Task: estimate the MACE-MPA-0 (machine-learned potential) result for La2FeCoO6 (P-1) (+3% uniaxial strain along [100]).
Answer: energy relative to the unstrained cell 4.961 meV/atom and uniaxial stress, positive in tension 4.142 GPa

Task: estimate the r2SCAN meta-GGA result for ScIn2N3 (scandium indium nitride) (Cmc21, #36) (-0.5% [001] uniaxial strain).
Answer: energy relative to the unstrained cell 0.167 meV/atom and uniaxial stress, positive in tension -0.590 GPa

Task: estimate the PET-OMat-S (machine-learned potential) result for the Ta-Mo-Co-Ni compound TaMoCo4Ni2 (Amm2, #38) ((010)-plane biaxial strain: +1.6%, cell clamped out of plane).
Answer: energy relative to the unstrained cell 9.595 meV/atom and mean in-plane stress, positive in tension 7.789 GPa

Q: What does PET-OMAD-S (machine-learned potential) give for the Mg-La-Tl compound MgLaTl (P-62m, #189) (-1.6% [11-20] uniaxial strain)?
A: The energy relative to the unstrained cell is 1.238 meV/atom and the uniaxial stress, positive in tension is -0.932 GPa.

Task: estimate the DFT (PBEsol) result for ZrPtSi (zirconium platinum silicide) (Pnma, #62) (biaxially strained by +0.75% in the (001) plane).
Answer: energy relative to the unstrained cell 2.001 meV/atom and mean in-plane stress, positive in tension 2.644 GPa

Task: estimate the PET-OMAD-S (machine-learned potential) result for WMoN2 (Imm2) (-1% uniaxial strain along [100]).
Answer: energy relative to the unstrained cell 1.176 meV/atom and uniaxial stress, positive in tension -3.829 GPa

Task: estimate the DFT (PBE) result for zinc-blende GaSb (biaxially strained by +3% in the (001) plane).
Answer: energy relative to the unstrained cell 11.78 meV/atom and mean in-plane stress, positive in tension 2.015 GPa

Task: estimate the CHGNet 0.3.0+D3(BJ) (machine-learned potential) result for a 2D sheet of WS2 (tungsten sulfide) (strained +2% along both in-plane axes).
Answer: energy relative to the unstrained cell 11.86 meV/atom and mean in-plane stress, positive in tension 3.006 N/m

Task: estimate the Stillinger-Weber (force field) result for Zn2SSe (P3m1, #156) (+2% [11-20] uniaxial strain, lateral dimensions fixed).
Answer: energy relative to the unstrained cell 3.074 meV/atom and uniaxial stress, positive in tension 2.320 GPa

Task: estimate the SevenNet-l3i5 (machine-learned potential) result for SnSi5C6 (Cm, #8) (biaxially strained by -3% in the (001) plane).
Answer: energy relative to the unstrained cell 32.27 meV/atom and mean in-plane stress, positive in tension -15.97 GPa

Q: What does MACE-MPA-0 (machine-learned potential) give for cubic SrZrO3 (Pm-3m, #221) (biaxially strained by +3% in the (111) plane)?
A: The energy relative to the unstrained cell is 21.45 meV/atom and the mean in-plane stress, positive in tension is 7.580 GPa.

Task: estimate the SevenNet-0 (machine-learned potential) result for WMo7N8 (tungsten molybdenum nitride) (Cm, #8) (biaxially strained by -1.5% in the (010) plane).
Answer: energy relative to the unstrained cell 7.390 meV/atom and mean in-plane stress, positive in tension -6.436 GPa

Task: estimate the DFT (PBE) result for HfNbO4 (Pmmn) (+1.5% biaxial strain in the (001) plane) (remark: doubtful).
Answer: energy relative to the unstrained cell 8.449 meV/atom

Task: estimate the PET-OMAD-S (machine-learned potential) result for AuScSe2 (gold scandium selenide) (P3m1, #156) ((11-20)-plane biaxial strain: +2.4%, cell clamped out of plane).
Answer: energy relative to the unstrained cell 4.936 meV/atom and mean in-plane stress, positive in tension 1.286 GPa

Task: estimate the DFT (PBEsol) result for cubic BaZrO3 (Pm-3m, #221) ((001)-plane biaxial strain: -2.25%, cell clamped out of plane).
Answer: energy relative to the unstrained cell 20.40 meV/atom and mean in-plane stress, positive in tension -10.36 GPa

Task: estimate the PET-MAD-S 1.6 (machine-learned potential) result for SrPbTi2O6 (strontium lead titanium oxide) (P4/mmm, #123) (biaxially strained by +1.5% in the (001) plane).
Answer: energy relative to the unstrained cell 5.636 meV/atom and mean in-plane stress, positive in tension 4.871 GPa

Q: What does PET-OMAD-S (machine-learned potential) give for Hf5NbN6 (hafnium niobium nitride) (P-3m1, #164) ((0001)-plane biaxial strain: +1%, cell clamped out of plane)?
A: The energy relative to the unstrained cell is 4.102 meV/atom and the mean in-plane stress, positive in tension is 5.836 GPa.

Q: What does GFN1-xTB (tight binding) give for Ni8GeSi7 (Cm, #8) (biaxially strained by +1.6% in the (001) plane) (remark: doubtful: it relaxed to a cell whose proportions differ from the given one's by over 8%)?
A: The energy relative to the unstrained cell is 1.412 meV/atom and the mean in-plane stress, positive in tension is 0.847 GPa.

Task: estimate the AM05 result for SrHF (F-43m, #216) (biaxially strained by -0.75% in the (001) plane).
Answer: energy relative to the unstrained cell 0.661 meV/atom and mean in-plane stress, positive in tension -0.809 GPa

Q: What does DFT (PBE) give for SiGe5N8 (I-4) (+1% biaxial strain in the (001) plane)?
A: The energy relative to the unstrained cell is 1.799 meV/atom and the mean in-plane stress, positive in tension is 2.684 GPa.

Task: estimate the rigid-ion Morse (force field) result for MgZn3O4 (Pm) (+2.25% shear strain between [001] and [100]).
Answer: energy relative to the unstrained cell 0.777 meV/atom and shear stress 0.944 GPa

Q: What does PBE+D3(BJ) give for trigonal Te (P3121, #152) (biaxially strained by -0.75% in the (0001) plane)?
A: The energy relative to the unstrained cell is 0.513 meV/atom and the mean in-plane stress, positive in tension is -0.325 GPa.

Q: What does DFT (PBEsol) give for GeSi7 (R3m, #160) (biaxially strained by -1.6% in the (0001) plane)?
A: The energy relative to the unstrained cell is 7.107 meV/atom and the mean in-plane stress, positive in tension is -3.568 GPa.

Q: What does PBE+D3 give for CdZnS2 (cadmium zinc sulfide) (P-4m2, #115) (biaxially strained by -1% in the (110) plane)?
A: The energy relative to the unstrained cell is 1.029 meV/atom and the mean in-plane stress, positive in tension is -0.691 GPa.

Q: What does r2SCAN meta-GGA give for Ba3HfTi2O9 (Amm2) (+1.2% uniaxial strain along [001])?
A: The energy relative to the unstrained cell is 1.041 meV/atom and the uniaxial stress, positive in tension is 2.341 GPa.

Q: What does SevenNet-0 (machine-learned potential) give for GaAlBAs3 (P3m1, #156) (biaxially strained by -0.8% in the (0001) plane)?
A: The energy relative to the unstrained cell is 1.052 meV/atom and the mean in-plane stress, positive in tension is -1.060 GPa.

Task: estimate the DFT (PBE) result for HfTiSn2S8 (hafnium titanium tin sulfide) (C2/m, #12) (applied [100]–[010] shear of +4.5%).
Answer: energy relative to the unstrained cell 3.933 meV/atom and shear stress 1.202 GPa

Task: estimate the PET-OMat-S (machine-learned potential) result for zircon-type TmVO4 (+2% [110] uniaxial strain, lateral dimensions fixed).
Answer: energy relative to the unstrained cell 2.740 meV/atom and uniaxial stress, positive in tension 3.205 GPa

Task: estimate the SCAN result for KNaGeF6 (F-43m, #216) (biaxially strained by -1.5% in the (001) plane).
Answer: energy relative to the unstrained cell 3.264 meV/atom and mean in-plane stress, positive in tension -1.917 GPa

Task: estimate the MACE-MPA-0 (machine-learned potential) result for Zr2TiNbC2Si2 (Pmm2, #25) (biaxially strained by +1.6% in the (010) plane).
Answer: energy relative to the unstrained cell 5.142 meV/atom and mean in-plane stress, positive in tension 3.293 GPa

Q: What does DFT (PBE) give for TaNb3N4 (tantalum niobium nitride) (Pmm2, #25) (biaxially strained by -2% in the (001) plane) (remark: doubtful)?
A: The energy relative to the unstrained cell is 18.24 meV/atom.

Task: estimate the PET-OMat-S (machine-learned potential) result for Hf2NbVO8 (Cmm2) (-2% uniaxial strain along [100]).
Answer: energy relative to the unstrained cell 6.081 meV/atom and uniaxial stress, positive in tension -7.942 GPa